Calculated properties

DFT-r2SCAN run on RhLa2Si (space group P21/m) finished: product of resistivity and electron mean free path along the least favourable axis = 36.6 ×10⁻¹⁶ Ω m²